monoclinic Ba2MgO3 [#15] / DFT (r2SCAN) / shear modulus μ 36 GPa / Young's modulus 94 GPa
orthorhombic Zn3Sn2P4Te [#22] / r²SCAN+rVV10 / shear modulus μ 39 GPa / Young's modulus 98 GPa
Zn2Pt2SnO8 [Pnnm] / DFT (r2SCAN) / shear modulus μ 41 GPa / Young's modulus 111 GPa
rhombohedral BeSiF6 [#148] / DFT (r2SCAN) / shear modulus μ 72 GPa / Young's modulus 160 GPa
monoclinic Ca2BiNbO6 [#14] / DFT (r2SCAN) / shear modulus μ 64 GPa / Young's modulus 168 GPa
tetragonal Be2SiAs2Te [#119] / r²SCAN+rVV10 / shear modulus μ 56 GPa / Young's modulus 136 GPa
tetragonal MnAlSi [#129] / DFT (r2SCAN) / shear modulus μ 82 GPa / Young's modulus 204 GPa
tetragonal La3MnON4 [#140] / r²SCAN+U / shear modulus μ 73 GPa / Young's modulus 189 GPa
cubic CsAlTiO4 [#216] / DFT (r2SCAN) / shear modulus μ 30 GPa / Young's modulus 82 GPa
tetragonal Pb9Mn3O16 [#118] / r²SCAN+U / shear modulus μ 15 GPa / Young's modulus 42 GPa
hexagonal Cu5Si [#189] / DFT (r2SCAN) / shear modulus μ 46 GPa / Young's modulus 127 GPa
tetragonal Ca2FeMo3O12 [#88] / DFT (r2SCAN) / shear modulus μ 24 GPa / Young's modulus 66 GPa